Computed values

crystal	symmetry	system	method	average distance from each atom to its closest neighbor [Å]	film thickness t from the outermost nuclear positions [Å]	smallest interatomic separation [Å]
tetragonal Mg2Au2Ag(100) surface	P4/mbm	film 11.2 angstroms in thickness	DFT (r2SCAN)	2.737	9.596	2.677